Computed values

With DFT-HSE06, we obtain for a neutral F vacancy (V_F) in NaAgF6 (space group R-3, no. 148) (32-site supercell) a calculated largest Eg near the Fermi energy of 2.813 eV, a calculated gap between the highest occupied and lowest unoccupied levels of 2.813 eV, a total magnetic moment per cell of 1 μ_B and a largest single-site spin moment (m_max) of 0.503 μ_B.
With DFT-HSE06, we obtain for SrB2MnO6 (space group R-3) a calculated largest Eg near the Fermi energy of 3.710 eV, a calculated gap between the highest occupied and lowest unoccupied levels of 3.710 eV and a largest single-site spin moment (m_max) of 2.766 μ_B.
With HSEsol, we obtain for CaInAlF6 (space group P312, no. 149) a calculated largest Eg near the Fermi energy of 5.123 eV and a calculated gap between the highest occupied and lowest unoccupied levels of 5.123 eV.
Calculations on a Mn-on-vanadium substitution (Mn_V) in CaV2O5 (space group Pmmn, no. 59) (on 1 of 8 sublattice sites) with DD-RSH-CAM (remark: doubtful) yield a calculated largest Eg near the Fermi energy of 3.392 eV.